First-principles data

1. LiKTe [P4/nmm, no. 129]: DFT (PBEsol) bulk modulus 21 GPa
2. Pb3STe2 [P-3m1, no. 164]: DFT (PBEsol) hole mass (harmonic mean over directions) 0.104 m_e, shear modulus (Hill average) 28.10 GPa, Young's modulus (Hill average) 70.80 GPa, elastic constant C11 85.37 GPa, elastic constant C12 25.24 GPa
3. AlB2N2P [I-4m2, no. 119], -1.2% uniaxial strain along [100]: PET-MAD-S 1.6 (machine-learned potential) energy relative to the unstrained cell 1.601 meV/atom, uniaxial stress, positive in tension -4.660 GPa
4. NbTa2N3 [P-6, no. 174]: DFT (PBEsol) resistivity at 300 K 11 μΩ cm
5. CsCl-type TlCa: rSCAN theoretical band gap 0.0 eV
6. w-indium mononitride, +3.6% uniaxial strain along [11-20], other dimensions held: PET-MAD-S 1.6 (machine-learned potential) energy relative to the unstrained cell 13.09 meV/atom, uniaxial stress, positive in tension 7.367 GPa
7. SiC [P3m1]: DFT (PBEsol) hole mass (harmonic mean over directions) 0.567 m_e [lab value: SiC (alpha, wurtzite, P63mc): hole mass 1 m_e (300 K)]
8. rock-salt ZrC [Fm-3m]: DFT (PBEsol) (remark: without LO-TO splitting) top optical phonon 442 cm⁻¹ [lab value: zone-centre TO phonon 13 THz (zone-centre optical mode, TO and LO not distinguished)]